Simulation summary

With PBEsol + spin-orbit coupling + Landauer transport, we obtain for W at the Σ11 (113)[1-10] STGB in fcc Ir (solute in place of Ir, solute density per area 1.17 nm⁻²) (remark: the same calculation in r2SCAN missed its lab check on pure metals' clean boundaries; may not be converged) a specific resistance added to the clean boundary's of 0.068 fΩ m², a specific resistance of 0.396 fΩ m², a mean electron reflection probability of 43.4 % and a Landauer conductance per area of 1.097 ×10¹⁵ S/m².

Calculations on the gas-phase ion-pair formation e⁻ + InCl(NMe2) → In(NMe2)⁺ + Cl⁻ + e⁻ with B2GP-PLYP-D3(BJ)//ωB97X-D3(BJ) (remark: not checked against measurements) yield a thermochemical threshold energy at 0 K of 5.72 eV.

Calculations on the gas-phase dissociative electron attachment e⁻ + ICN → CN⁻ + I (parent molecule: cyanogen iodide) with ωB97M-V//ωB97X-D3(BJ) (remark: not checked against measurements) yield a thermochemical threshold energy at 0 K of -0.70 eV.

With r2SCAN on HSE06 geometries, we obtain for a V_O center in hexagonal lanthana [P-3m1, #164] (charge +1, spin 1/2, on the O site with 6 La at a mean 2.73 Å, about D3d symmetry, nucleus: La with 6 O at 2.30 to 2.72 Å, with the most spin, mean of 6 alike) a net spin on the atom (in its Voronoi cell) of 0.121 electrons.

With r2SCAN on HSE06 geometries, we obtain for the C_O–Cu_i complex in α-quartz silica (charge 0, spin 1/2, about C1 symmetry, nucleus: O with 2 Si at 1.60 to 1.63 Å, 2.77 Å from the atom with the most spin) (remark: in a test radical the isotropic part was over 25% off the all-electron value) an isotropic ¹⁷O hyperfine coupling a of -17.8 MHz and an axial ¹⁷O hyperfine coupling b (A∥ = a + 2b) of -4.11 MHz.

Calculations on the dissociation of adsorbed NO into adsorbed N and O on Si-terminated tetragonal WSi2(112) with optB88-vdW//rev-vdW-DF2 (remark: not checked against measurements; the surface itself rearranges) yield a reaction energy (each species adsorbed separately) of -2.69 eV.

Calculations on the reaction HfCl4 → HfCl3* + Cl* at a full inhibitor layer of CF3COOH (bound by CF3COOH → C2OF3* + O* + ½ H2; 3.4 per nm²), less one molecule per cell, on pristine W(110) (surface cell area 1.48 nm², p = 10 Pa) with transition-state theory on r2SCAN+rVV10 (remark: not checked against measurements; an unconfirmed saddle; the product can fall back, so it assumes a further step that takes 1 s; with estimated vibrations) yield a log10 of the net rate per site in s⁻¹, ignoring competing reactions (150 °C) of 4.2, a log10 of the net rate per site in s⁻¹, ignoring competing reactions (250 °C) of 4.1 and a log10 of the net rate per site in s⁻¹, ignoring competing reactions (350 °C) of 2.8.

With RPBE//rev-vdW-DF2, we obtain for the elementary step *HCl + *O → *OH + *Cl on the Si-terminated (011) surface of PtSi (lattice parameters b < a < c) (remark: the surface itself rearranges; no saddle, as the path falls straight to the products; the top lies below the separated reactants or products) an energy of the proposed path's top above the separately adsorbed reactants of -0.29 eV.

With r2SCAN on r2SCAN+rVV10 geometries, we obtain for the reaction Si-O + HBr → Si-Br + H-O of one molecule with one Si-O bond in amorphous Si2N2O network (for one representative 1.64 Å Si–O bond, attacked Si coordinated by 1 O and 3 N, leaving O by 2 Si, Si–O–Si angle 126°) (remark: the same calculation in r2SCAN+rVV10 missed its lab check on reaction energies; a learned potential made the glass; other bonds change too) a reaction energy (from the free gas and the empty glass, negative if favourable) of 1.90 eV.

With HSE06 at r2SCAN's lattice, we obtain for the O_C–P_C complex in 4H-silicon carbide [P6_3mc, #186] (4H, q = +1, C1 defect symmetry) a mean distance from O to 2 Si neighbours (for the defect's O) of 1.679 Å.

Calculations on loss of neutral CF3 on electron ionization of gas-phase P(CF3) to leave P⁺ and 2 free electrons with B2GP-PLYP-D3(BJ)//ωB97X-D3(BJ) (remark: not checked against measurements) yield a thermochemical threshold energy at 0 K of 12.88 eV.

With a collision-limit estimate on CCSD(T)//PBE0-D3(BJ), we obtain for the gas-phase reaction HfF2Cl2 → HfF2Cl + Cl (remark: not checked against measurements) a log10 of an upper bound on the high-pressure rate constant in s⁻¹ (200 °C) of -38.9, a log10 of an upper bound on the high-pressure rate constant in s⁻¹ (300 °C) of -29.2 and a log10 of an upper bound on the high-pressure rate constant in s⁻¹ (400 °C) of -22.4.

With PBEsol ΔSCF on r2SCAN geometries, we obtain for the Ge_In–F_i complex in cubic indium(III) oxide (charge 0, on the In site with 6 O at 2.18 Å, atom: O with 1 Ge at 1.94 Å and 3 In at 2.18 to 2.29 Å, 1.9 Å from the defect) (remark: such values missed their lab check) a core-level O 1s binding-energy shift (relative to the perfect crystal) of 0.36 eV.

Calculations on the reaction PCl3 → PCl2* + Cl* on amorphous Al2O3 with 7.2 OH/nm² (surface cell area 1.11 nm², p = 10 Pa) with transition-state theory on optB88-vdW//r2SCAN+rVV10 (remark: r2SCAN+rVV10 missed its lab check on sticking probabilities; a lower path may exist; includes a surface proton's move; one patch of a glass that a learned potential made; the slab has a lower form; with estimated vibrations) yield a log10 of the rate constant of the reaction from the adsorbed state in s⁻¹ (250 °C) of 2.4.

Calculations on the dissociation of adsorbed CH3CH2CHCH2 into adsorbed CH3CHCHCH2 and H on Ru(0001) with rev-vdW-DF2 (remark: not checked against measurements) yield a reaction energy (each species adsorbed separately) of -0.39 eV.

Calculations on the reaction SiCl4 → SiCl3* + Cl* on clean p(2×2)-reconstructed Ge(100) surface with asymmetric dimers (surface cell area 1.28 nm², p = 10 Pa) with transition-state theory on r2SCAN+rVV10 (remark: this method missed its lab check on sticking probabilities; a lower path may exist; the product can fall back, so it assumes a further step that takes 1 s; with estimated vibrations) yield a log10 of the net rate per site in s⁻¹, ignoring competing reactions (150 °C) of -0.1, a log10 of the net rate per site in s⁻¹, ignoring competing reactions (250 °C) of 0.2, a log10 of the net rate per site in s⁻¹, ignoring competing reactions (350 °C) of 0.4 and a log10 of the net rate per site in s⁻¹, ignoring competing reactions (450 °C) of -0.4.